Q: What does r2SCAN+rVV10 with HSE06 band edges give for a Sr4P2O (101)/ZnGeO3 (0001) junction?
A: The valence band offset (film relative to the substrate) is 2.74 eV and the conduction band offset (film relative to the substrate) is 0.182 eV.